Task: estimate the DFT (PBEsol) result for Hf2CoAu (P21/m).
Answer: Debye temperature Θ<sub>D</sub> from the average sound velocity 227.2 K